First-principles data

## the gas-phase reaction Ta(GeH3)Cl4 → TaCl4 + GeH3
ωB97M-V//PBE0-D3(BJ) results
remark: not checked against measurements
bond dissociation enthalpy (BDE) at 298 K: 160.0 kJ/mol
reaction Gibbs energy, Δ_rG, at T = 298 K and p = 1 bar: 115 kJ/mol
reaction Gibbs energy, Δ_rG, at T = 500 K and p = 1 bar: 84 kJ/mol
reaction Gibbs energy, Δ_rG, at T = 700 K and p = 1 bar: 54 kJ/mol

## free-standing (100) film of 6 cation layers cut from body-centred tetragonal (P42/mnm) GaN, indexing cell 5.5 × 5.5 × 3.2 Å, surface cell 2×1, H2O coverage per face: 2 per 35 Å²
one-shot HSE06 on r²SCAN+rVV10 orbitals and geometries results
remark: not checked against measurements; sensitive to the arrangement of H
ionization potential change ΔI compared with the bare slab (bulk valence band top to vacuum level, both faces averaged): -1.31 eV

## gaseous Re(OH)3, name: trihydroxorhenium
PBE0-D3(BJ)//ωB97X-D3(BJ) results
remark: not checked against measurements; a ground state's spin is unsure
first adiabatic ionization energy: 7.39 eV

## hydrogenated a-SiCN containing 21 atom % H (Si46N32C26H28 supercell), reaction Si-C + NH3 → Si-NH2 + H-C of one molecule with one Si-C bond, unreacted host alone, ahead of attack on Si (linked to 2 N, 2 C) with C leaving (linked to 2 H, 2 Si, at 107°/110°/112° to the bond), for one representative linkage of 1.9 Å
r²SCAN+rVV10 results
remark: the glass is a bond-switching model
Bader atomic charge Q of the attacked silicon centre: 2.89 e
Bader charge of the leaving carbon: -1.38 e

## wet-chemical oxidation of the Ge-Si bond in native-oxide-capped SiGe (Ge(OSiH3)(SiH3)2-SiH3 cluster) by aqueous H2O2, 3 additional explicit water molecules, 1 M etchant, stepwise oxidation
ωB97M-V/SMD//B3LYP-D4 results
remark: this method missed its lab check; ωB97M-V's barriers for Ge and SiGe are far above those from measured etch rates
ΔG‡ component at 25 °C from the electronic energy in vacuum: -6.5 kJ/mol
continuum solvation term of the activation Gibbs energy ΔG‡ at 25 °C: 42.2 kJ/mol
zero-point energy contribution to the Gibbs free energy of activation at 25 °C: 6.1 kJ/mol
finite-temperature enthalpy correction to the Gibbs free energy barrier (without ZPVE) at 25 °C: -4.5 kJ/mol
entropy correction (-TΔS) to the Gibbs activation energy at 25 °C: 63.4 kJ/mol

## amorphous InGaZnO4, Ga atom (bonded to 5 O; 3.97 Å from the defect) at an O vacancy (charge +2; the missing O was bonded to 2 In and 1 Ga; nearest metals Ga at 2.4 Å, In at 2.5 Å, In at 2.5 Å, Ga at 3.0 Å and Zn at 3.1 Å)
DFT-r2SCAN results
remark: such values missed their lab check; a learned potential made the glass
gallium-71 quadrupolar coupling C_Q: -11.4 MHz
electric field gradient asymmetry parameter: 0.69

## aqueous conversion of [In(H2PO4)2(H2O)4]⁺ (octahedral, singlet, ligand bound by 2 phosphoryl O, protonated at phosphoryl O ×4) to [In(H2PO4)2(H2O)3]⁺ (octahedral, singlet, ligand bound by 3 phosphoryl O, protonated at phosphoryl O ×4), balanced by liquid water; ligand, in any protonation state: phosphate
LC-ωPBE-D3(BJ)/SMD//B3LYP-D4 with no outer waters results
remark: not checked against measurements
ΔG° at 25 °C: 11.2 kJ/mol

## hydroxylated monoclinic HfO2(001), with 7.6 bridging OH per nm², Hf atom (in C9H24HfN3; bonded to 3 N, and to 3 O of the surface) of the adsorbed product of the step O-H* + Hf(NEtMe)4 → O-Hf(NEtMe)3* + HNEtMe, coverage 0.95 per nm²
r²SCAN ΔSCF on r²SCAN+rVV10 geometries results
remark: its lab check passed, but had no case like this; the product may have lower forms; less sure for a transition metal in a compound
binding energy offset of the hafnium 4f7/2 photoemission peak from the substrate's own peak: -0.75 eV
Hf 4f7/2 XPS shift due to initial-state effects, measured from the substrate's own peak: -0.75 eV
Hf 4f7/2 final-state shift vs. the substrate line: 0.00 eV

## gas-phase silylation Ta((CH3)3CN)(N(CH3)2)3 + SiH4 → Ta((CH3)3CN)(N(CH3)2)2(SiH3) + HN(CH3)2
PBE0-D3(BJ)//ωB97X-D3(BJ) results
remark: not checked against measurements
ΔH of reaction at 298 K: 67.2 kJ/mol

## reaction WCl6(g) + 5 SiH3CH3(g) → WSi2(s) + 3 SiCl2(g) + 15/2 H2(g) + 5 CH3(g)
ωB97M-V with measured sublimation enthalpies and rev-vdW-DF2's formation energy of the solid results
remark: this method missed its lab check
heat of reaction at 298 K (ΔH): 8.50 eV

## 3C-SiC (F-43m), Mg on Si's site, charge -2
DFT-HSE06 results
magnesium–carbon distance for the 4 closest carbon neighbors: 2.06 Å
Mg–C bond-stretching stiffness for each of the 4 C atoms closest to Mg: 7.8 eV/Å²

## the product complex of the gas-phase ligand exchange SnCl2 + AlH3 → SnHCl + AlH2Cl, singlet
PBE0-D3(BJ)//ωB97X-D3(BJ) results
remark: not checked against measurements
enthalpy minus the summed enthalpies of the isolated reactants, all at 298 K: -165.7 kJ/mol

## In-Ga-Zn oxide (amorphous, 1:3:2 metal atomic ratio), O atom (bonded to 2 In and 1 Ga; 2.66 Å from the defect) at an O vacancy holding two H (charge 0; as two H on metals; the missing O was bonded to 2 In, 1 Ga and 1 Zn; nearest metals In at 1.6 Å, Ga at 1.8 Å, Zn at 2.7 Å, In at 3.3 Å and Ga at 3.8 Å)
LAK on r²SCAN geometries results
remark: such values missed their lab check; a learned potential made the glass; the structure isn't a minimum in HSE06; includes a lasting rearrangement of the glass
C_Q (e²qQ/h) of ¹⁷O: 4.84 MHz

## interstitial C at the asymmetric 104° grain boundary (2 -3 5)/(-1 0 -1) in MnP-type NiSi, site ranked 76 of 147 from the most stable by a learned potential, 0.79 solute atoms per nm²
RPBE results
remark: not checked against measurements; may depend on the cell's size
segregation energy (segregated site minus most favorable site in bulk NiSi): -0.15 eV

## the reaction cyclo[CH(SiI)CHCHCHCH]* → (Cp)* + SiI* on Si-terminated Mo3Si(110)
rev-vdW-DF2 results
remark: this method missed its lab check; the barrier may be far too high, as the path may not begin at the reactant's lowest pose; no saddle was found on the path
top of the proposed energy profile, referenced to the adsorbed reactant: 0.59 eV

## Mo (Im-3m), Mn on Mo's site
RPBE results
remark: a doubtful electronic state; the same calculation in PBEsol missed its lab check
principal value of the isotropic elastic dipole tensor, P (positive = expansive): -3.9 eV

## elementary step HN(CH3)2* → N(CH3)2* + H* over the silicon-terminated (021) facet of C49-phase TiSi2 (axis convention a < c < b)
RPBE//rev-vdW-DF2 results
activation energy from the adsorbed reactant: 1.23 eV
apparent activation barrier, referenced to the gas-phase reactant: 0.77 eV

## aqueous [Zn(C2H6O2)(H2O)4]²⁺, octahedral, singlet, ligand bound by 2 alcohol OH, protonated at coordinated alcohol O ×2; ligand, in any protonation state: ethylene glycol
ωB97M-V/SMD//B3LYP-D4 with 12 explicit outer waters results
total charge on the outer waters from IAO population analysis: 0.53 e

## gas-phase dissociative ionization e⁻ + Si(OMe)3(OEt) → Si(OMe)2(OEt) + OCH3⁺ (rearranged) + 2 e⁻
r²SCAN-D4//ωB97X-D3(BJ) results
remark: not checked against measurements
E_th (thermochemical, 0 K): 12.40 eV

## SiCO glass without hydrogen (carbon content 9 at.%, represented by Si42C10O64), one H2O molecule, at one supercell's bottleneck, ringed by 7 Si and 7 O atoms and centred 2.28 Å from the nearest atom of the empty host, with a closest H–O contact of 1.88 Å
r²SCAN+rVV10 results
remark: the glass is a bond-switching model; for the intact gas, which may also react with the glass
length of the diffusive jump over the energy barrier: 5.1 Å
net displacement of the most displaced host atom in the barrier-crossing event: 0.2 Å
activation energy for that single hop out of the shallower well (coarser computational settings): 0.45 eV
barrier height of that single hop above the lower of its two minima, at coarser numerical settings: 0.93 eV

## Si2H6/RhSi(011) (MnP-type, Si-terminated, axes b < a < c)
rev-vdW-DF2 results
remark: some starts fell apart, so it may be short-lived
closest H(ads)–Rh(surf) contact: 1.70 Å
closest Si(ads)–Rh(surf) contact: 2.34 Å
shortest Si-Si bond length at the adsorbate/surface interface: 2.59 Å
closest H(ads)–Si(surf) contact: 1.70 Å
maximum Si-H bond length within the adsorbate: 1.78 Å
adsorbate Si–Si bond length: 2.35 Å

## the gas-phase dissociative ionization e⁻ + RuBr(CO)2 → Ru(CO)2 + Br⁺ + 2 e⁻
ωB97M-V//ωB97X-D3(BJ) results
remark: not checked against measurements
E_th (thermochemical, 0 K): 15.13 eV

## HfN (No. 225), Pt-on-Hf substitution (PtHf)
DFT-r2SCAN results
remark: not checked against measurements
defect formation energy of dissolved Pt, chemical potentials fixed by bulk Pt and bulk Hf: 4.62 eV

## cubic In2O3, H-Zn pair (H_i–Zn_In), charge +1, spin 1/2, on the In site with 6 O at a mean 2.19 Å, about C1 symmetry, nucleus: In with 6 O at 2.15 to 2.26 Å, 2.26 Å from the atom with the most spin
DFT-HSE06 results
remark: the isotropic part lacks core polarization
¹¹⁵In isotropic hyperfine constant: -58.9 MHz
¹¹⁵In anisotropic HF coupling A_aniso (A∥ = A_iso + 2A_aniso): -1.92 MHz

## wurtzite-structure AlN containing 8.33 at.% boron and 8.33 at.% gadolinium relative to total cations, zero stress, single Al40B4Gd4N48 SQS, monodomain state
DFT-HSE06 results
remark: the same calculation in r2SCAN+rVV10 missed its lab check
d33 piezoelectric coefficient: 7.6 pm/V
d31 piezoelectric coefficient: -3.0 pm/V
d15 piezoelectric coefficient: -3.3 pm/V
effective piezoelectric coefficient d33,f of a clamped film along c: 5.33 pm/V

## Os (P63/mmc), free-standing 1.23 nm diameter [2-1-10] nanowire, 23 atoms per repeat
PBEsol on rescaled r²SCAN geometries results
remark: this method missed its lab check on elements' work functions
work function Φ: 5.12 eV

## gaseous TaF5(PMe3)
PBE0-D3(BJ) results
μ: 6.33 D
HOMO energy, E_HOMO: -8.22 eV
calculated E_gap (HOMO-LUMO): 6.74 eV
zero-point vibrational energy (ZPVE): 329.3 kJ/mol
standard molar entropy S°_m(298 K): 524 J/(mol K)
ω of the strongest IR band (harmonic): 629 cm-1

## amorphous Ga2O3, Ga atom (neighbours O at 1.86, 1.87, 1.92, 1.92 and 2.23 Å; nearest metal Ga at 2.99 Å; 4.56 Å from the defect) at an O vacancy (charge +1; the missing O was bonded to 3 Ga; nearest metals Ga at 1.9 Å, Ga at 2.2 Å, Ga at 2.3 Å, Ga at 3.3 Å and Ga at 3.4 Å)
LAK on r²SCAN geometries results
remark: not checked against measurements; a learned potential made the glass; the isotropic part lacks core polarization; this form is never the stable one in HSE06
A_iso(⁶⁹Ga): 19.9 MHz
gallium-69 principal hyperfine value of least magnitude: 19.0 MHz
intermediate-magnitude principal value of the ⁶⁹Ga hyperfine tensor: 19.7 MHz
largest-magnitude ⁶⁹Ga A-tensor principal component: 21.1 MHz

## monoclinic ZrO2 (P21/c), N on O's site, charge +2, spin 1/2, on the O site with 3 Zr at a mean 2.09 Å, about C1 symmetry, nucleus: O with 3 Zr at 2.06 to 2.13 Å, 2.72 Å from the atom with the most spin
DD-PBE0 on HSE06 geometries results
¹⁷O isotropic hyperfine coupling constant: -8.25 MHz
b(¹⁷O) in A∥ = a + 2b: -4.61 MHz
quadrupolar coupling constant χ of oxygen-17: -0.86 MHz
net unpaired spin inside the atomic Voronoi polyhedron: 0.026 electrons

## amorphous Al2O3 on (-201) β-Ga2O3, O atom (bonded to 2 Al at 1.77 to 1.78 Å and 1 Ga at 1.91 Å; 1.2 Å into the amorphous Al2O3 from the interface) in a stack
DFT-HSE06 results
remark: one small model of the interface; the glass has partly ordered
oxygen partial atomic charge (IAO scheme, ground state): -0.86 e

## the aqueous cleavage of the Si-Si bond of Si(GeH3)2(OH)-SiH3 (a cluster model of SiGe) by OH⁻, 3 further explicit waters, etchant at 1 mol/L, associative path
LC-ωPBE-D3(BJ)/SMD//B3LYP-D4 results
remark: this method missed its lab check; the change with temperature is unreliable
log10(k_Eyring/s⁻¹) per bond at 80 °C with 1 mol/L etchant: 3.4

## Si(nPr)(OMe)3 adsorbed on bare α-MoO3(010), coverage 0.77 per nm², reacted: split into SiC3H9O3 (on Mo and O) and C3H7O (with O from the surface, unbound), 1 Si-C bond opened
HSE06-D3//r²SCAN+rVV10 results
remark: not checked against measurements; other products may be lower
energy change on reactive adsorption of the gas-phase molecule (negative if exothermic): -1.43 eV